Calculated properties

With GFN1-xTB (tight binding), we obtain for GeSiC2 (space group R3m) a volume of 12 Å^3/atom.
With mTASK, we obtain for MgHg3ZnTe5 (space group R3m) a calculated min. direct gap of 0.445 eV.
With r2SCAN meta-GGA, we obtain for RbGaBrCl2 (space group P1) a largest normal-mode wavenumber at the simulation cell's Brillouin-zone center of 359.9 cm^-1 and an E_mix (ref. RbGaCl3 and RbGaBr3, both C2/m) of 0.875 meV per atom.
With HSE06 hybrid DFT, we obtain for YNi4Ge (space group Cmmm) an average DOS within approximately ±0.4 eV of the Fermi level of 0.426 states/eV per atom.
Calculations on Al3BP3Sb (space group P3m1) with DFT-LDA yield an average DOS within approximately ±0.2 eV of the Fermi level of 0.145 states/eV per atom.
Calculations on CaOsO4 (space group I4_1/a) with SevenNet-0 (machine-learned potential) yield a volume of 14 Å^3/atom.
With MS-B86bl, we obtain for LuSi (space group Cmcm) an E_form of -0.8 eV atom⁻¹.
Calculations on Ta2O5 (space group Cmmm) (+1.5% shear strain between [001] and [100]) with PBEsol+D3(BJ)-ATM yield a strain-induced change in total energy of 0.601 meV per atom and a shearing stress of 0.939 GPa.
Calculations on CoNi2 (space group I4/mmm) (-1% biaxial strain parallel to (001)) with SevenNet-0 (machine-learned potential) yield a strain-induced change in total energy of 1.429 meV per atom and an average in-plane stress (tensile positive) of -2.148 GPa.
With HSE06 hybrid DFT, we obtain for Ca4Ta2O9 (space group P6_3/m) an a of 5.656 Å, a lattice parameter c of 15.09 Å, a density of 5.293 g cm⁻³ and a ⟨d_NN⟩ of 2.047 Å.
With DFT-LDA, we obtain for Ir2PdMg3 (space group Cmmm) (remark: doubtful: it includes the strain energy of another functional's geometry) an E_form of -0.4 eV atom⁻¹.
With r2SCAN meta-GGA, we obtain for CoPd2Ni (space group P4/mmm) (remark: doubtful: it relaxed to a cell whose proportions differ from the given one's by over 8%) an average DOS within approximately ±0.2 eV of the Fermi level of 0.922 states/eV per atom, an average v_F of 3.558 10⁵ m/s, a spin polarization near E_F of -74.24 % and a largest single-site spin moment (m_max) of 2.260 μB.
Calculations on CaSiP2O8 (space group C2/m) with HSE06 hybrid DFT yield an average Si-site bond length (6 nearest neighbors) of 1.769 Å.
With HSE06+BSE, we obtain for CaSb2SnO6 (space group R3) (+2.25% shear deformation between [1-100] and [0001]) a binding energy E_bind of the lowest momentum-direct exciton of 0.556 eV and a refractive index at 589 nm including excitonic effects of 2.283.
With optPBE-vdW, we obtain for TaZnAl2 (space group I-4m2) an average DOS within approximately ±0.2 eV of the Fermi level of 0.353 states/eV per atom and an average v_F of 5.411 10⁵ m/s.
With PET-OMat-S (machine-learned potential), we obtain for Al2CO (space group R-3m) (+1.5% biaxial strain in the (10-10) plane) a strain-induced change in total energy of 5.427 meV per atom and an average in-plane stress (tensile positive) of 5.490 GPa.